First-principles data

Ti3Rh2Pt2 [C2/m] by r2SCAN -> average imaginary part of the interband relative permittivity (800–2500 nm) 40
Ca2Pd4As3 [I-4m2] by r2SCAN -> E_form -0.86 eV/atom
SrPd2S3 [P4_12_12] by r2SCAN with spin–orbit coupling -> hole-band spin splitting 0.00 meV, conduction-band spin splitting Δc 0.00 meV
MgCoGe2 [Cmcm] by r2SCAN -> average imaginary part of the interband relative permittivity (800–2500 nm) 21
titanium nitride fluoride [P4/nmm] by r2SCAN -> mean atomic volume 11.7 Å3/atom
CaLaNS [R3m] by r2SCAN -> band-gap shift per unit pressure -24.4 meV/GPa, calculated derivative of the band gap with respect to ln V 2.05 eV, calculated slope of the minimum direct gap vs. ln(V/V0) 2.03 eV, bulk modulus B 84.2 GPa
Rb3Lu(AsO4)2 [P-3m1] by r2SCAN shifted to the HSE06 gap -> photon energy at which the direct absorption coefficient reaches 1 μm⁻¹ 6.46 eV, calculated onset–gap separation (E_onset − E_gap) 0.82 eV, photon energy at which the direct absorption coefficient reaches 10 μm⁻¹ 6.92 eV, direct optical absorption coefficient α at λ = 589 nm 0.00 per μm, theoretical maximum power conversion efficiency of a 0.5 μm thick solar cell from direct absorption 0.0 %
La6ZnGe2S14 [P3] by r2SCAN -> centroid of the occupied Ge 4s PDOS (E_VBM = 0) -9.94 eV, germanium 4p occupation number per atom 2.2, sulfur 3p occupation number per atom 4.7, centroid of the occupied S 3p PDOS (E_VBM = 0) -1.96 eV
Y3MgIr8 [R3m] by r2SCAN -> E_form -0.73 eV/atom
CaAgPdF6 [C2/c] by r2SCAN -> elastic stiffness constant C44 16.4 GPa, elastic stiffness constant C55 15.0 GPa, elastic stiffness constant C66 12.4 GPa, elastic stiffness constant C15 -1.1 GPa, elastic stiffness constant C25 -6.1 GPa, elastic stiffness constant C35 -1.8 GPa
Hf4CoSi [I422] by r2SCAN -> magnitude of CQ(Co) 14.1 MHz, highest Co NQR frequency 3.01 MHz, main component Vzz of the EFG tensor at Si 2.50 ×10²¹ V/m², (Vxx − Vyy)/Vzz at the Si site 0.02
RbNa3Ga4Se6 [C2/m] by r2SCAN+rVV10 shifted to the HSE06 gap -> calculated onset–gap separation (E_onset − E_gap) 0.15 eV, photon energy at which the direct absorption coefficient reaches 10 μm⁻¹ 3.12 eV, direct optical absorption coefficient α at λ = 589 nm 0.00 per μm, theoretical maximum power conversion efficiency of a 0.5 μm thick solar cell from direct absorption 15.8 %